N dangling bond (backed by two Ga and one Al) with O in place of the N near the interface of SiO2 on the polar faces of Al0.25Ga0.75N, distance from interface 2 1.1 Å, within Al0.25Ga0.75N, (000-1) N-face in contact with SiO2
functional: HSE06
remark: one site in one model; not checked against measurements
passivation reaction energy (negative if exothermic) exchanging atoms with O2 molecules and N2 molecules (Fermi level at mid-gap of Al0.25Ga0.75N): -4.48 eV